HgCd$_{4}$Te$_{5}$ (I$\bar{4}$) was studied in Stillinger-Weber (force field), where its C44 equals 22.24 GPa.